Calculated properties

Cs$_2$CrFeCl$_6$ (C2/m) was studied in DFT-HSE06, where its largest local spin magnetic moment μ$_{spin}$ equals 3.608 μB.
Within DFT-r2SCAN, an indium atom occupying a tin lattice site ($\mathrm{In_{Sn}}$) in tetragonal tin monoxide (1 in 16) (remark: doubtful: it includes the strain energy of another functional's geometry) is found to have a substitution energy E$_{sub}$ of 0.1 eV.